## boron monoselenide (Fm-3m, #225)
HSE06 hybrid DFT results
remark: doubtful: it includes the strain energy of another functional's geometry
relative energy E$_{rel}$ (reference: R3m structure): 1234 meV per atom

## 1T-niobium disulfide
PET-OMAD-S (machine-learned potential) results
remark: doubtful: it includes the strain energy of another functional's geometry
relative energy E$_{rel}$ (reference: R3m structure): 20.74 meV per atom

## 4H-silicon carbide, initial space group P63mc, form 1
non-SCC DFTB (tight binding) results
relative energy E$_{rel}$ (reference: R3m structure): 2.32 meV per atom

## AgBiTe2 (P4/mmm)
DFT-LDA results
remark: doubtful: it includes the strain energy of another functional's geometry
relative energy E$_{rel}$ (reference: R3m structure): -85.58 meV per atom

## wurtzite germanium carbide
r2SCAN meta-GGA results
relative energy E$_{rel}$ (reference: R3m structure): 3.22 meV per atom